Computed values

Task: estimate the MS-B86bl result for V3SiC (Cmcm).
Answer: density of states within about 0.4 eV of the Fermi level 0.587 states/eV per atom